First-principles data

crystal; symmetry; functional; volume at 300 K with vibrations by a learned potential [Å³ per atom]
MoGa2Al3; P6322, no. 182; a learned potential, at 300 K with vibrations, on a structure that the potential relaxed and DFT didn't; 15.54